Computed values

According to DFT-HSE06, a random alloy of Gd₀.₇₅Ho₀.₂₅TaO₄ (space group P2/c, no. 13) (remark: 4f levels left out) has a computed energy gap of 5.7 eV.